First-principles data

Formula; Space group; Case; Theory; Remark; Result
anatase cell of 8 TiO2 units with 2 Sc and 1 Mo occupying Ti positions; -; stress-free monoclinic cell (Cm), most stable ordering examined, axes of the anatase prototype with a ≤ b, constant-strain values for one domain at 0 K; r2SCAN+rVV10 with PBEsol's Born charges and ε∞; "this method missed its lab check; functionals disagree over twofold along one direction; the cell is polar, so this may be a frozen ferroelectric's response"; "mean static permittivity 66.0; static permittivity along a 112; static permittivity along b 63.0; static permittivity along c 23.0"
Si2N2O; Cmc2_1; Li_i migration, path: the lowest for long-range travel along one line, charge +1; r²SCAN; "it may have changed its form; not checked against measurements"; migration barrier at a hydrostatic volume change of +1.5% 0.096 eV
Zr5Sn3P; P6_3/mcm; geometry optimized at the r²SCAN level; LAK; -; "ballistic conductance per area (across the (0001) plane) 0.362 ×10¹⁵ S/m²; ballistic conductance per area (across the (10-10) plane) 0.244 ×10¹⁵ S/m²; ballistic conductance per area (across the (11-20) plane) 0.248 ×10¹⁵ S/m²; ballistic conductance per area (across the (10-11) plane) 0.335 ×10¹⁵ S/m²"
BAs; F-43m; under (111)[11-2] shear, all other stress components relaxed; r²SCAN; -; "true shear stress (at 42% shear strain) 21.1 GPa; true shear stress (at 45.5% shear strain) 21.0 GPa; true shear stress (at 49% shear strain) 21.1 GPa"
β-Si3N4; P6_3/m; H_i–Ge_Si, charge 0, spin 1/2, about Cs symmetry, nucleus: Ge with 3 N at 1.85 to 1.88 Å, part of the defect and with the most spin; HSE06; "this charge is never the stable one; the isotropic part lacks core polarization"; "principal ⁷³Ge hyperfine value (smallest in size) -530 MHz; principal ⁷³Ge hyperfine value (middle in size) -530 MHz; principal ⁷³Ge hyperfine value (largest in size) -595 MHz"
I loss from adsorbed SiH2I2 to give SiH2I* and I* on the Ni/Si termination of NiSi(111) in the presence of preadsorbed Si (2.6 atoms nm⁻²); -; 1.16 nm² surface supercell; rev-vdW-DF2; not checked against measurements; reaction energy (each species adsorbed separately) -0.91 eV
gas-phase dissociative electron attachment e⁻ + BMe(OEt) → B(OEt)⁻ (as loosely held pieces) + CH3; -; -; B2GP-PLYP-D3(BJ)//ωB97X-D3(BJ); not checked against measurements; thermochemical threshold energy at 0 K 1.50 eV
Si0.5Ge0.5(100), with OH on each dimer's Si and H on its Ge, on alternate sides of the row, after replacing 3.3 OH per nm² by F; -; reaction OH(surface) + 1/2 F2(g) → F(surface) + 1/2 O2(g) + 1/2 H2(g), 1.23 nm² cell; RPBE//r2SCAN+rVV10; "r2SCAN+rVV10 missed its lab check on metals; one random arrangement of the alloy"; mean reaction energy (from zero up to this coverage) -0.78 eV